α-Al2O3 (R-3c), Y on Al's site next to a vacancy of O, net spin 1 μB at charge +1 and 0 μB at charge 0
functional: HISS
remark: this method missed its lab check
(0/+) charge transition level above the VBM: 5.04 eV
donor ionization energy (0/+): 4.41 eV

cubic Al (Fm-3m, cubic), Pt randomly substituted for Al, 12.0 per 100 lattice sites, atoms at rest, averaged over directions
functional: r2SCAN + Kubo-Greenwood on PBEsol geometries
electrical resistivity in the T → 0 limit: 37.5 micro-ohm cm
residual resistivity per unit defect concentration: 3.1 μΩ cm per % of sites